{"formula": "CdI2", "case": "sheet, under +1% of biaxial strain in its plane", "xc": "LDA", "ionization energy [eV]": 6.52}
{"formula": "theta-Al2O3", "sg": "C2/m", "case": "(100) surface, 5.8 Å film", "xc": "PBE+D3", "ionization energy [eV]": 6.97}
{"formula": "(11-20)-oriented CdHg2SeTe2 surface", "sg": "#156", "case": "slab thickness = 4.6 Å", "xc": "r²SCAN", "ionization energy [eV]": 5.43}
{"formula": "rhombohedral LaGaO3", "sg": "R-3c", "case": "(11-20) surface, 11.1 Å film", "xc": "PBEsol", "ionization energy [eV]": 6.29}
{"formula": "Al4In2TeSe3S2", "case": "ultrathin sheet", "xc": "r2SCAN+D4", "remark": "doubtful", "ionization energy [eV]": 6.21}
{"formula": "(010)-oriented brookite TiO2 surface", "sg": "#61", "case": "slab thickness = 9.3 Å", "xc": "PBE", "ionization energy [eV]": 7.90, "experiment": "TiO2 (phase not stated): ionisation energy = 7.3 eV"}
{"formula": "(11-20)-oriented MnZn4Se5 surface", "sg": "#160", "case": "slab thickness = 8.2 Å", "xc": "PBE", "ionization energy [eV]": 5.08}
{"formula": "TeCrO6", "sg": "Pm", "case": "sheet, 2 layers", "xc": "PBE", "remark": "doubtful", "ionization energy [eV]": 7.39}
{"formula": "α-PbF2", "sg": "Pnma", "case": "(001) surface, 7.8 Å film", "xc": "RPBE", "ionization energy [eV]": 6.46}
{"formula": "CuPt-ordered InAlP2", "sg": "R3m", "case": "(11-20) surface, 4.0 Å film", "xc": "PBE", "ionization energy [eV]": 5.75}
{"formula": "WMoSSe3", "sg": "Cm", "case": "sheet, 1 layer", "xc": "HSE06@PBE", "remark": "doubtful", "ionization energy [eV]": 5.34}
{"formula": "LiBaBi", "sg": "P-6m2", "case": "(11-20) surface, 7.3 Å film", "xc": "r²SCAN", "ionization energy [eV]": 3.10}
{"formula": "(11-20)-oriented Li2TaNbO6 surface", "sg": "#148", "case": "slab thickness = 10.4 Å", "xc": "PBE", "ionization energy [eV]": 6.81}
{"formula": "BiVC2", "case": "ultrathin sheet", "xc": "optB88-vdW", "remark": "doubtful", "ionization energy [eV]": 5.93}
{"formula": "BiSbTe3", "sg": "R3m", "case": "sheet, 1 layer", "xc": "HSE06", "remark": "doubtful", "ionization energy [eV]": 5.43}
{"formula": "(110)-oriented B1 SrS surface", "case": "slab thickness = 6.4 Å", "xc": "PBE0@PBE", "ionization energy [eV]": 4.83}
{"formula": "(11-20)-oriented CdZnSeTe surface", "sg": "#156", "case": "slab thickness = 4.3 Å", "xc": "PBEsol", "ionization energy [eV]": 5.77}
{"formula": "(010)-oriented BiSeI surface", "sg": "#62", "case": "slab thickness = 4.2 Å", "xc": "PBE", "ionization energy [eV]": 6.00, "experiment": "BiSeI (Pnma): ionisation energy = 6.3 eV (approximate; BiOI contamination observed on sample surface)"}
{"formula": "Si2N2O", "case": "(110) slab, approx. thickness 9 Å, Sb instead of the outermost N", "xc": "LAK", "ionization energy [eV]": 5.01}
{"formula": "ScSbSTe2", "sg": "#8", "case": "ultrathin sheet, 1L", "xc": "PBE", "remark": "doubtful", "ionization energy [eV]": 4.91}
{"formula": "Ge3N4", "case": "(0001) slab, approx. thickness 8 Å, As instead of the outermost N", "xc": "LDA", "ionization energy [eV]": 5.77}
{"formula": "(11-20)-oriented HgCdSTe surface", "sg": "#160", "case": "slab thickness = 8.9 Å", "xc": "PBE+D4", "ionization energy [eV]": 5.35}
{"formula": "vacancy-ordered double perovskite Rb2SnBr6", "sg": "Fm-3m", "case": "(111) surface, 6.4 Å film", "xc": "LDA", "ionization energy [eV]": 6.27}
{"formula": "PAsO4", "sg": "#62", "case": "ultrathin sheet, 1L", "xc": "LDA", "ionization energy [eV]": 8.96}
{"formula": "Ga2TeSe", "sg": "P3m1", "case": "sheet, 2 layers", "xc": "LDA", "remark": "doubtful", "ionization energy [eV]": 5.03}
{"formula": "C", "sg": "Fd-3m", "case": "(111) surface, 8.2 Å film, hydrogen-capped", "xc": "r²SCAN", "ionization energy [eV]": 3.74}
{"formula": "2H-SnS2", "case": "ultrathin sheet, 5-layer slab", "xc": "r2SCAN+D3(BJ)", "ionization energy [eV]": 6.89, "experiment": "SnS2 (P-3m1): ionisation energy = 6.54 eV"}
{"formula": "BiSb3Se2Te4", "sg": "Cm", "case": "sheet, 1 layer", "xc": "HSE06", "ionization energy [eV]": 5.26}
{"formula": "ordered InSe0.5S0.5", "sg": "#186", "case": "ultrathin sheet, 2-layer slab", "xc": "PBE+D3", "remark": "doubtful", "ionization energy [eV]": 6.05}
{"formula": "YBiSSe2", "sg": "R3m", "case": "sheet, 1 layer", "xc": "PBE+D3(BJ)", "remark": "doubtful", "ionization energy [eV]": 5.77}
{"formula": "(001)-oriented BaCeO3 surface", "sg": "#62", "case": "slab thickness = 6.2 Å", "xc": "PBEsol", "ionization energy [eV]": 4.84}
{"formula": "β-Si3N4", "sg": "P63/m", "case": "(0001) surface, 7.3 Å film", "xc": "r²SCAN", "ionization energy [eV]": 6.01}